Crystal & System & Method & Remark & Result \\
\hline
gaseous MoCp(NO) & name: (cyclopentadienyl)(nitrosyl)molybdenum & PBE0-D3(BJ)//ωB97X-D3(BJ) & not checked against measurements & anion vertical detachment energy 1.63 eV \\
gaseous GaMe(OH2) & name: aqua(methyl)gallium & CCSD(T)//ωB97X-D3(BJ) & not checked against measurements; more diffuse functions might bind the anion more; the ion is at best metastable & anion vertical detachment energy (the anion is in loosely held pieces) 0.26 eV \\